DFT results

When a surface Ga atom (bonded to 3 O, and to Cl of the adsorbate; 0.1 Å below the adsorbate-free surface's top heavy atom; one of 4 alike) beside reacted SiCl4 (split into Cl2Si (on O) and 2 × Cl (on Ga)) on beta-Ga2O3 (010) (clean surface) (coverage 0.73 per nm²) is calculated with HSE06 ΔSCF on r2SCAN+rVV10 geometries (remark: its lab check passed, but had no case like this; the surface is metastable, as it has a lower form; its calibration, in a metal, may not carry over; other products may be lower), the Ga 2p3/2 core ionization energy (relative to the vacuum level of the surface with no adsorbate, calibrated using one experimental peak) is 1123.63 eV.

When a Ga atom (in C2H6Ga; bonded to 2 C, and to 2 O of the surface) of the adsorbed product of the step O-H* + GaMe3 → O-GaMe2* + CH4 on OH-terminated bixbyite In2O3(111) with a bridging OH density of 3.4 nm⁻² (coverage 0.56 per nm²) is calculated with PBEsol ΔSCF on r2SCAN+rVV10 geometries (remark: its lab check passed, but had no case like this; its calibration, in a metal, may not carry over; the product may have lower forms), the Ga 2p3/2 core ionization energy (relative to the vacuum level of the surface with no adsorbate, calibrated using one experimental peak) is 1120.96 eV.